[r2SCAN] RbSc(CO3)2 [R-3m], no spin: calculated smallest direct gap = 3.67 eV
[HSE06] TiCu3NaS4 [P-43m]: calculated bandgap = 2.74 eV
[r2SCAN+U] FeHPO4·H2O [P2_1]: formation energy per atom = -1.72 eV atom⁻¹
[r2SCAN] KRhF4 [Cmcm]: ρ = 3.85 g/cm³, decomposition energy ΔE_d (compound minus competing phases) = 31 meV/atom, cohesive energy = 3.87 eV atom⁻¹
[HSE06] Hf4CdBa3O12 [Amm2]: calculated bandgap = 4.56 eV
[r2SCAN+rVV10] SnLiCl3 [P6_3]: atomic volume = 24.4 Å^3/atom
[r2SCAN+U] U3O8 [Cmmm]: formation energy per atom = -3.37 eV atom⁻¹; vs experiment: U3O8 (alpha): formation enthalpy = -3574.8 kJ/mol (298 K)
[r2SCAN] LiRuSn4 [I4/mcm]: ρ = 7.80 g/cm³, decomposition energy ΔE_d (compound minus competing phases) = -23 meV/atom, cohesive energy = 3.71 eV atom⁻¹, DOS(E_F) = 0.37 per eV per atom
[r2SCAN+rVV10] BiPbTe2Br [R3m]: ρ = 7.12 g/cm³, decomposition energy ΔE_d (compound minus competing phases) = 23 meV/atom, cohesive energy = 2.96 eV atom⁻¹
[PBE] ZnK4Sb2 [R-3m]: formation energy per atom = -0.45 eV atom⁻¹
[r2SCAN] IrNi3Y2 [R-3m]: formation energy per atom = -0.53 eV atom⁻¹
[r2SCAN] SnH4 [C2/c]: atomic volume = 16.4 Å^3/atom